Simulation summary

Within DD-PBE0, interstitial H at the Σ5 (210)[001] symmetric tilt grain boundary in diamond-cubic Si (charge number +1, interfacial solute concentration of one atom per 0.99 nm^2) (remark: not checked against measurements; no finite-size charge correction) is found to have an E_seg at the most stable segregation site, relative to an interstitial site in bulk Si (negative if bound) of -0.35 eV.